crystal & space group & method & K$_{0}$ [GPa] \\
\hline
cubic BaScO$_{3}$ & Pm$\bar{3}$m & DFT-PBEsol & 127 \\
rhombohedral Cu$_{3}$Al$_{2}$ & R$\bar{3}$m & DFT-r2SCAN & 142 \\
monoclinic KCu$_{3}$S$_{2}$ & C2/m & DFT-r2SCAN & 50 \\
monoclinic Hf$_{2}$FeSi$_{2}$ & C2/m & r2SCAN+rVV10 & 157 \\
monoclinic Na$_{2}$MgHfO$_{4}$ & P2/m & DFT-r2SCAN & 110 \\
monoclinic CdZn$_{2}$Se$_{3}$ & Cc & DFT-r2SCAN & 60 \\
PrMnO4 & P21/c & DFT-r2SCAN & 111 \\
tetragonal ordered Hf$_{0.8}$Ti$_{0.2}$C & I4/m & DFT-r2SCAN & 246 \\